Calculated properties

Q: What does DFT-r2SCAN give for Mg₈Pt₄Pd₂LiZn [P2/m]?
A: The avg. NN distance at the Li site (14 neighbors) is 2.926 angstrom.